DFT results

r2SCAN+rVV10 gives one Pd adatom at the A step of Cu(111), the step with a square microfacet (remark: this method missed its lab check on metal adatoms) an adatom binding energy at the foot of the step, relative to the free atom (negative if bound) of -4.486 eV.
GGA-PBEsol predicts that a Sb adatom on Pd(100) has a d(ad–Pd), shortest, most stable site of 2.56 angstrom, a vertical adatom height in the most favourable adsorption site, referenced to the clean surface's outermost atom of 1.66 angstrom, a net Bader charge at the lowest-energy adsorption site of 0.59 e and an absolute Hirshfeld spin moment of the adatom at its most stable site of 0.00 μB.
HSE06 gives the P_N–P_N pair in gallium nitride (charge +1, spin 1/2, about Cs symmetry, nucleus: P with 4 Ga at 2.23 to 2.29 Å, part of the defect and with the most spin, mean of 2 alike) (remark: this charge is never the stable one; the isotropic part lacks core polarization) a ³¹P isotropic hyperfine interaction a_iso of 153 MHz and a ³¹P dipolar HFC A_dip (A∥ = A_iso + 2A_dip) of 120 MHz.
r2SCAN+rVV10 with HSE06 band edges predicts that Nb_As in α-arsenic telluride (4i Wyckoff site, 6 Te neighbours, mean distance 2.87 Å, most favourable growth conditions, Δμ_Nb = -1.89 eV and Δμ_As = -0.01 eV relative to the elemental phases) (remark: the defect may not keep this charge in a larger cell; not checked against measurements) has a formation energy in the -3 charge state with the Fermi level at the valence band maximum of 3.51 eV and a formation energy in the -4 charge state with the Fermi level at the valence band maximum of 4.45 eV.